{"compound": "Sc3CoAl5", "space_group": "Amm2", "system": "neutral Al vacancy (6-fold site), 36-atom cell, from the pure elements", "method": "r²SCAN+rVV10", "ΔEf [eV]": 2.26}
{"compound": "La2ScFeO6", "space_group": "P-1", "system": "neutral La vacancy, supercell of 30 atoms", "method": "r2SCAN", "remark": "not the ground state; doubtful", "calculated maximum bandgap in the neighbourhood of the Fermi energy [eV]": 0.379, "calculated E_gap (HOMO-LUMO) [eV]": 0.360}
{"compound": "NbSeO5", "space_group": "P1", "system": "Sc substituting for Nb (6-fold site), 1 in 4", "method": "r²SCAN+rVV10", "ΔE_sub [eV]": 0.46}
{"compound": "BaCa3Pd2O6", "space_group": "C2", "method": "revTPSS", "remark": "doubtful: it includes the strain energy of another functional's geometry", "energy of mixing ΔE_mix (reference states: Ba2PdO3 and Ca2PdO3, both in space group Immm) [meV/atom]": 39.42}